| Compound | Space group | Method | Result |
|---|---|---|---|
| HfSnS2Se2 | Pm | PBE+D3(BJ) | lattice constant a 5.985 Å; lattice constant b 3.667 Å; lattice constant c 6.542 Å |
| Hf1 S1 Se1 | Pm, No. 6 | rVV10 | theoretical widest gap near the Fermi level 0.350 eV; theoretical gap between filled and empty levels 0.350 eV |